Computed values

hexagonal ZnIn2S4 (P-3m1) by r2SCAN+rVV10 → bulk modulus K 39 GPa
(111) Pt3Zn2Ga surface (Pmmm) by r2SCAN+rVV10 → surface energy σ 1.76 J m⁻²
CaMg4SnBi2 (Amm2) by Boltzmann equation in r2SCAN → relative coherence contribution to the lattice thermal conductivity at room temperature (BTE, r2SCAN) 7.38 %, anisotropy factor κ_lat(max)/κ_lat(min) at room temperature from the BTE with the r2SCAN meta-GGA 2.16, lattice contribution to the thermal conductivity along the least conducting axis at room temperature, calculated by solving the BTE with the r²SCAN functional 1.10 W/(m K), mean phonon Γ/ω at room temperature (r2SCAN BTE) 2.79 %, average lattice thermal conductivity at room temperature from the Boltzmann transport equation with r2SCAN 1.74 W/(m K)
BeZn2SnP2Te2 (P-4m2) by r2SCAN+rVV10 → magnetic moment 0.00 Bohr magnetons per atom
VO2F (Pmm2) by r2SCAN+U → V/N 14.4 Å³ per atom
Cs4Cd3Te7 (Cm) by r2SCAN+rVV10 → V/N 41.5 Å³ per atom
Mg3N2 (Ia-3) by HSE06 → calculated smallest direct band-gap energy Eg,dir 2.78 eV, volumetric mass density 2.75 g cm⁻³, energy relative to competing phases -331 meV/atom [experiment: band gap 2.8 eV (anti-bixbyite), density 2.7 g/cm³]
Be2B2O5 (Cc) by r2SCAN → magnetic moment 0.00 Bohr magnetons per atom
AlWSi2ON4F (R3m) by r2SCAN → magnetic moment 0.00 Bohr magnetons per atom
CsCuHg5As4Se12 (I-4) by r2SCAN+rVV10 → E_f -0.32 eV/atom
RhBO3 (P6322) by r2SCAN → max. principal κL (300 K, BTE, r2SCAN) 46.59 W/(m K), r2SCAN lattice thermal conductivity to linear CTE ratio κL/α at room temperature 10.17 MW/m
tetragonal MoSi2 by r2SCAN → bulk modulus K 220 GPa [experiment: bulk modulus 193.5 GPa (tetragonal, about 96% dense, 6.041 g/cc)]